r2SCAN predicts that monoclinic strontium tin molybdenum oxide Sr4Sn2MoO10 in P21/c, monoclinic has a shear modulus of 68 GPa and a Young's modulus of 177 GPa.